When monoclinic Co2Fe4Se5Te in Pm, #6 (element: Fe) is calculated with r²SCAN, contact part, the Fermi contact field at the iron nucleus is 18.2 T.
We ran r²SCAN, contact part on Rb2BaFeCrO8 in R3m and found that its Fermi contact field at the iron nucleus is 7.0 T.
We ran r²SCAN, contact part on trigonal CrCs3FeKO8 in P3m1, #156 and found that its Fermi contact field at the iron nucleus is 7.1 T.